DFT results

surface obtained from the bare (111) face of bixbyite-structured Y2O3 by exchanging 6.2 O per nm² for 2 Br apiece, 1.94 nm² cell by RPBE//r²SCAN+rVV10 (remark: a rebuilt layer, which a real surface needn't reach) -> shift of the vacuum level from the unmodified surface (against the potential deep in the slab) 2.36 eV
am-Ga2O3, O atom (neighbours Ga at 1.88 Å (which has 4 O), Ga at 1.90 Å (4 O), Ga at 1.94 Å (4 O); 2.56 Å from the defect) at an O vacancy (charge 0; the missing O was bonded to 3 Ga; nearest metals Ga at 1.4 Å, Ga at 1.8 Å, Ga at 2.2 Å, Ga at 2.8 Å and Ga at 3.0 Å) by r²SCAN ΔSCF (remark: not checked against measurements; a learned potential made the glass) -> core-level O 1s binding-energy shift (relative to its element's mean in the defect-free film) 0.73 eV
gaseous Nb(O)Et2, name: diethyloxoniobium by ωB97M-V//ωB97X-D3(BJ) (remark: not checked against measurements) -> adiabatic ionization energy 6.42 eV
Si(100)-(2×1), with one H on each dimer atom, reaction Si-H* + ZrI4 → Si-ZrI3* + HI (ligand exchange on a hydrogen-ended surface), 1.18 nm² cell by rev-vdW-DF2//r²SCAN+rVV10 (remark: not checked against measurements) -> adsorption energy before reaction (negative if bound) -0.52 eV, reaction energy (from the separated reactants to the separated products) 1.12 eV, reaction energy (from the separated reactants to the adsorbed products, before desorption) 0.97 eV, desorption energy of the gaseous product 0.15 eV
aqueous cleavage of the Hf-O bond of Hf(OH)3-OY(OH)2(H2O) (a cluster model of doped or mixed HfO2) by H3PO4, 3 further explicit waters, etchant at 1 mol/L, a path on which the metal first binds the new group by r²SCAN-D4/SMD//B3LYP-D4 (remark: this method missed its lab check; the change with temperature is unreliable; the metal has fewer neighbors than in many solids, so may react far more easily than its film; the metal may hold too few waters; ωB97M-V's barriers on metals are below measured ones; forms with a further bridge, which can be much lower, were left out) -> log10 of the Eyring rate per bond in s⁻¹ (80 °C, 1 mol/L of etchant) 5.6, log10 of the Eyring rate per bond in s⁻¹ (160 °C, 1 mol/L of etchant) 6.9
the reaction Ru(Me-amd)2(CO)2* → Ru(Me-amd)(CO)2* + Me-amd* on Al-terminated RuAl(100) precovered with 13.6 H per nm², 1.61 nm² cell, Me-amd: N,N'-dimethylacetamidinate by harmonic transition-state theory on RPBE//rev-vdW-DF2 (remark: the barrier may be far too high, as the path may not begin at the reactant's lowest pose; DFT didn't follow the whole path; may be too fast, as any rise to the separated fragments isn't counted) -> log10 of the forward rate constant in s⁻¹ (200 °C) 2.3, log10 of the forward rate constant in s⁻¹ (300 °C) 4.2, log10 of the forward rate constant in s⁻¹ (400 °C) 5.5
non-crystalline In–Ga–Zn oxide with [In]:[Ga]:[Zn] = 10:1:1, O atom (bonded to 2 In and 1 Ga; 3.47 Å from the defect) at interstitial H (charge -1; as a hydroxyl; nearest metals Ga at 2.5 Å, In at 2.7 Å, In at 2.9 Å, In at 2.9 Å and In at 2.9 Å) by HSE06 on r²SCAN geometries (remark: such values missed their lab check; a learned potential made the glass; metals trap two of the electrons, and in HSE06 such forms are almost never as stable as charge +1) -> quadrupole coupling C_Q of ¹⁷O 3.99 MHz
2H-WSe2, N replacing Se neighboring Ta replacing W, 2H polytype, at the measured lattice, charge 0, atom: Ta with 1 N at 2.02 Å and 5 Se at 2.58 to 2.62 Å, part of the defect by DFT (r2SCAN) -> Bader charge of Ta (ground state) 1.71 e